First-principles data

With DFT-PBEsol, we obtain for tetragonal Ti₂ZrN₃ (I4/mmm) a density of states within about 0.4 eV of the Fermi level of 0.397 states/eV per atom. With rVV10, we obtain for Al substituting for Sn (site 1 of 2) in Sn2WMoS8 (Pmm2) (1 in 4) a density of states within about 0.4 eV of the Fermi level of 0.379 states/eV per atom.